First-principles data

## MnAg2SbSe4 (Pmn21)
r2SCAN meta-GGA results
K0: 45 GPa